DFT results

Rb3LuSc2Po6 (C2/m) by DFT (r2SCAN) → reciprocal of the direction-averaged inverse hole effective mass 0.243 m_e, G_VRH 17.06 GPa, Young's modulus E in the Hill approximation 42.55 GPa, mixing energy relative to RbScPo2 and RbLuPo2 in the R-3m structure 1.652 meV per atom, Poisson's ratio (Voigt–Reuss–Hill average) 0.247, isotropic aggregate VP 2.790 km/s